Computed values

- gaseous RuCl2(CO)3⁺, doublet, cation of: tricarbonyldichlororuthenium: ωB97X-D3(BJ) largest C–Ru–Cl bond angle 97 °, ∠Cl–Ru–Cl 166 °
- gaseous Ru(allyl)Cl(CO)3⁺, doublet, cation of: (allyl)tricarbonylchlororuthenium: ωB97X-D3(BJ) largest C–Ru–Cl bond angle 105 °, smallest C-Ru-allyl angle 93 degrees, largest C-Ru-allyl angle 116 degrees, Cl-Ru-allyl angle 140 degrees